DFT results

| Formula | Space group | Case | Functional | Mean density of states in a window of roughly ±0.2 eV centred on E$_F$ [states/eV per atom] |
|---|---|---|---|---|
| ZrHf$_4$S$_8$Te$_2$ | C2/m | 2D sheet, 2-layer | rVV10 | 0.155 |